| Crystal | System | Method | Remark | Donor ionization energy (0/+1) [eV] | Transition level ε(-1/0) measured down from the CBM [eV] | Transition level ε(0/+1) measured from the VBM [eV] | Acceptor ionization energy (-1/0) [eV] |
|---|---|---|---|---|---|---|---|
| amorphous InGaZnO₄ (quenching rate = 3 K/ps) with one O atom replaced by N | at an O site originally bonded to Ga at 1.87 Å, Zn at 2.06 Å, In at 2.12 Å | HSE06 | a learned potential made the glass; not checked against measurements, and a related check on crystals missed; a single hole may be bound too weakly; one site in one model | 0.92 | 1.21 | 1.56 | 1.28 |